Simulation summary

ZrO₂:(La,Mo) in the polar Pca2₁ phase, on 6.25% and 3.12% of cation sites respectively, no applied stress, one SQS realization with cell contents Zr₂₉La₂MoO₆₄
functional: r2SCAN+rVV10
calculated density: 6.055 g cm⁻³
ω_eff of the polar phonons: 281 cm^-1

amorphous InGaZnO4 (cooled at 270 K/ps), H atom (of a hydroxyl; nearest O at 1.000 and 1.62 Å; its O has Zn at 1.98 Å (which has 4 O), Zn at 2.03 Å (4 O), In at 2.31 Å (4 O)) at interstitial H (charge -1; as a hydroxyl; nearest metals Zn at 2.5 Å, Ga at 2.6 Å, Zn at 2.6 Å, Ga at 2.8 Å and In at 2.8 Å)
functional: LAK on r2SCAN geometries
remark: such values missed their lab check, which had only other elements; a learned potential made the glass; it may ionize in a larger cell; metals trap two of the electrons, and in HSE06 such forms are almost never as stable as charge +1
²H quadrupolar coupling constant (C_Q): 0.188 MHz
asymmetry parameter η of the electric field gradient tensor: 0.05

isolated system of one neutral zinc atom and one neutral iridium atom, lowest-lying state found, central collision (b = 0), energy in the centre-of-mass frame
functional: scalar-relativistic LDA
remark: not checked against measurements
turning-point distance for a collision energy of 300 eV: 0.879 Å
turning-point distance for a collision energy of 1000 eV: 0.660 Å
turning-point distance for a collision energy of 3000 eV: 0.4867 Å

isolated system of one neutral carbon atom and one neutral technetium atom, lowest-lying state found, central collision (b = 0), energy in the centre-of-mass frame
functional: scalar-relativistic Hartree-Fock
remark: not checked against measurements
turning-point distance for a collision energy of 1000 eV: 0.4023 Å
turning-point distance for a collision energy of 3000 eV: 0.2585 Å

bare Cu(111), reaction Zr(NMe2)4 → Zr(NMe2)3* + NMe2* (Zr(NMe2)4 = tetrakis(dimethylamido)zirconium) at a full inhibitor layer of butanethiol (bound by BuSH → C4H9S* + ½ H2; 6.1 per nm²), less one molecule per cell,, 1.48 nm² cell, gas at 10 Pa
functional: transition-state theory on r2SCAN+rVV10
remark: not checked against measurements; a higher saddle may lie on the way; a product has no bond to the surface, and might desorb; a surface atom is drawn up, over an unknown barrier; an unconfirmed saddle; the product can fall back, so it assumes a further step that takes 1 s; with estimated vibrations
log10 of the net rate per site in s⁻¹ at 150 °C, ignoring competing reactions: -43.2
log10 of the net rate per site in s⁻¹ at 250 °C, ignoring competing reactions: -37.4
log10 of the net rate per site in s⁻¹ at 350 °C, ignoring competing reactions: -34.2

Ga-Zn-O in the amorphous phase (Ga:Zn at. ratio 1:1), Ga atom (neighbours O at 1.81, 1.85, 1.91 and 1.94 Å; nearest metal Ga at 2.87 Å; 3.19 Å from the defect) at interstitial H (charge 0; as H on metal; nearest metals Zn at 1.8 Å, Zn at 1.9 Å, Ga at 2.5 Å, Ga at 3.2 Å and Zn at 3.5 Å)
functional: DFT-r2SCAN
remark: a learned potential made the glass; the structure isn't a minimum in HSE06; this method's Ga and In couplings were 30 to 70% too small in two measured radicals; the isotropic part lacks core polarization; this form is never the stable one in HSE06
⁶⁹Ga isotropic hyperfine coupling constant: -24.4 MHz
principal value of A(⁶⁹Ga) with the smallest magnitude: -23.2 MHz
⁶⁹Ga hyperfine tensor eigenvalue of second-largest magnitude: -24.8 MHz
largest-magnitude principal value of the ⁶⁹Ga hyperfine tensor: -25.1 MHz

substitutional Ti on Si sites at the Σ11 (113)[1-10] STGB in fluorite CoSi₂, solute concentration per unit boundary area: 1.07 nm⁻²
functional: DFT-r2SCAN
nearest-neighbor Ti-Co distance (shortest): 2.35 Å
nearest-neighbor Ti-Si distance (shortest): 2.61 Å
normal expansion relative to the clean grain boundary: 0.03 Å

amorphous Si₄₄N₆₂H₂₆ (a model of SiN:H at 20 at.% H concentration), reaction Si-N + NH3 → Si-NH2 + H-N of one molecule with one Si-N bond, attack on Si bonded to 4 N, cleaving one typical 1.72 Å bond to N that links 3 Si, at 123° and 147° to that bond
functional: r2SCAN+rVV10
remark: this method missed its lab check on reaction energies; the glass is a bond-switching model; other bonds change too; the attacked bond doesn't fully break
ΔG_rxn (25 °C, each gas at 1 bar): 3.58 eV
ΔG_rxn (400 °C, each gas at 1 bar): 4.27 eV
ΔG_rxn (900 °C, each gas at 1 bar): 5.16 eV

initially bare amorphous Al₂O₃ surface at an adsorbed HF coverage of 14.4 nm⁻², periodic surface cell, 1.11 nm² in area
functional: rev-vdW-DF2//r2SCAN+rVV10
remark: a rebuilt layer, which a real surface needn't reach; one patch of a glass that a learned potential made; the slab may be too thin
change in vacuum level on surface modification, aligned to the potential in the slab interior: -0.10 eV

gas-phase ion-pair formation e⁻ + PH2(OEt) → PH2⁻ + OEt⁺ (rearranged) + e⁻
functional: CCSD(T)//ωB97X-D3(BJ)
remark: not checked against measurements
thermochemical threshold at 0 K: 8.49 eV

dissociative ionization of gas-phase NiH₂ by electron impact to give NiH⁺ + H + 2e⁻
functional: r2SCAN-D4//ωB97X-D3(BJ)
remark: not checked against measurements; a ground state's spin is unsure
thermochemical threshold at 0 K: 10.75 eV

4H-silicon carbide, H–As defect pair (Hᵢ–As_Si), 4H polytype, charge +1, spin 1/2, on the quasi-cubic site of Si, about Cs symmetry, nucleus: As with 3 C at 1.92 Å, part of the defect and with the most spin
functional: DD-PBE0 on HSE06 geometries
remark: this charge is never the stable one
⁷⁵As nuclear quadrupole coupling constant: 9.11 MHz
net unpaired spin inside the atomic Voronoi polyhedron: 0.359 electrons

isolated slab with 6 metal-atom layers built from bulk ferroelectric Pca21 HfO₂ in the (001) orientation, polar axis c, with 1 × (O²⁻ added on the positive face and O²⁻ taken off on the negative face) per 26 Å² cell, faces named by its polarization as cut
functional: r2SCAN+rVV10
remark: not checked against measurements; the film left that phase as it relaxed, and what it became depends on the search; rough, as the bare film leaves this phase
energy change ΔE on adding charges to the faces of the bare film, per pair (negative if exothermic): 0.000 eV

Pca2₁ Hf₀.₅Zr₀.₅O₂ with 12.5% Nb on cation sites and 6.25% N on anion sites, zero pressure, single Hf₁₄Zr₁₄Nb₄O₆₀N₄ SQS realization, uniform (no nucleation or domain walls) switching through the tetragonal phase
functional: DFT-r2SCAN
remark: the same calculation in r2SCAN+rVV10 missed its lab check; the tetragonal structure is distorted; real films switch at far lower fields
ideal coercive field from the steepest point of the switching energy profile, forward: 11.1 MV/cm
intrinsic E_c from the steepest slope of the path (backward): 12.6 MV/cm

bare W(110) surface, ordered monolayer of the alkyne C14H26 (R-C≡CH → RCC* + ½ H2, R = dodecyl), coverage 4.04 molecules nm⁻², 2 per surface cell
functional: rev-vdW-DF2
remark: this kind of calculation missed its lab check; such changes were mostly too negative
WF shift vs. uncoated substrate: -1.12 eV

AlN(10-10) with Al-NH₂ and N-H surface groups, one on each top Al and N atom, reaction N-AlMe(OiPr)* + H → N-AlMe(OCMe2)* + H2 (hydrogen abstraction by a radical; following N-H* + AlMe2(OiPr) → N-AlMe(OiPr)* + CH4; the grafted Al is bonded to one N and one NH2 of the surface), slab model with a 0.93 nm² lateral cell
functional: ωB97M-V//r2SCAN+rVV10
remark: not checked against measurements
ΔE_rxn from the separated reactants to the separated products: -0.45 eV
energy of the adsorbed products relative to the separated reactants, before desorption: -0.52 eV
desorption energy E_des (gaseous product): 0.08 eV

methyl-functionalized amorphous SiO₂ (model of SiOCH) with 2.8 Si-CH₃/nm² and 1.4 OH/nm², reaction C5HF6O2* + H* → Hhfac at a full inhibitor layer of hexafluoroacetylacetone (enol) (bound by Hhfac + OH* → C5HO2F6* + H2O; 0.7 per nm²), 1.45 nm² of surface per supercell
functional: r2SCAN+rVV10
remark: this method missed its lab check on layers' densities and losses; from a constrained structure, not a true saddle; one patch of a glass that a learned potential made; the products lie above the transition state; the saddle may be that of another motion; the slab may have a lower form
activation energy (E_act): 3.76 eV

Cu₂O(100) with a bridging OH density of 5.6 nm⁻², as a model of the native oxide on Cu, reaction O-[C4H12NSi]* + Hf(NMe2)4 → O-Hf(NMe2)3* + [C4H12NSi]NMe2 (Hf(NMe2)4 = tetrakis(dimethylamido)hafnium) at a full inhibitor layer of bis(dimethylamino)dimethylsilane (bound by SiMe2(NMe2)2 + H* → SiC4H12N* + C2H7N; 1.4 per nm²), 1.43 nm² of surface per supercell
functional: rev-vdW-DF2//r2SCAN+rVV10
remark: not checked against measurements; other bonds change too
reaction energy with the products still adsorbed, referenced to the separated reactants: 0.23 eV
ΔE_rxn (separated reactants → separated products): -0.41 eV

thermal ALD of CuAl2 on Al-terminated θ-CuAl2(001) from Cu(acac)2, then Al(CH3)3, then H2, doses: 10 Pa for 2 s then 100 Pa for 10 s then 100 Pa for 10 s, with 5 s purges, acac: acetylacetonate
functional: a mean-field microkinetic model on r2SCAN+rVV10//rev-vdW-DF2 (worse than guessing on published processes)
remark: this model missed its lab check; the precursor already loosens a ligand as it lands; the model has no sink for the precursor's carbon, so any that stays limits growth; saturation is unsure, as dense layers rebuild the surface; no growth of CuAl2, with solid Al2O3 favoured; that may be false, as this functional puts deposition too far uphill
net Al GPC at 200 °C: 0.00 atoms/nm²
net Cu GPC at 200 °C: 0.00 atoms/nm²

gaseous Ru(tmm)(CO)2, tmm: trimethylenemethane
functional: ωB97X-D3(BJ)
permanent dipole moment: 1.52 D

adlayer of MeCp on Hf/N-terminated HfN(100), slab area 1.03 × 10⁻¹⁴ cm² per cell
functional: rev-vdW-DF2
remark: not checked against measurements
average formation energy per adsorbate with respect to CH₄ and H₂ gases, 1.0 adsorbates/nm²: 4.56 eV
average formation energy per adsorbate with respect to CH₄ and H₂ gases, 1.9 adsorbates/nm²: 4.49 eV

gas-phase reaction WCl5 + Si(NH2)3 → WCl4 + SiCl(NH2)3, second reactant: a molecular model of a K centre, which is a threefold Si with an unpaired electron; surface modeled: silicon nitride
functional: ωB97X-D3(BJ)
W Hirshfeld charge (first product): 0.48 e
Si-Cl bond length in the second product (bond formed by the reaction): 2.07 Å
Mayer's bond order for the new silicon-chlorine bond in the second-listed product: 1.10
Hirshfeld (stockholder) charge on the second product's Si atom: 0.44 e

gas-phase ion-pair formation e⁻ + ZnEt(nPr) → ZnEt⁻ + nPr⁺ (rearranged) + e⁻
functional: B2GP-PLYP-D3(BJ)//ωB97X-D3(BJ)
remark: not checked against measurements
thermochemical threshold at 0 K: 9.25 eV

the reaction CO* → C* + O* on Ru(10-15) precovered with 14.8 O per nm², 1.35 nm² cell
functional: r2SCAN+rVV10//rev-vdW-DF2
remark: the same calculation in rev-vdW-DF2 missed its lab check on clean surfaces' barriers; the barrier may be too high, as the path starts above the reactants' lowest state; the surface itself rearranges; the layer rearranges into a higher form than its reference, and a lower one may exist; the search may have missed a lower arrangement of the layer
transition-state energy relative to the adsorbed reactant: 3.49 eV
E_TS − E(gas-phase reactant): 2.01 eV
TS energy shift, covered minus clean surface, gas-referenced: 3.47 eV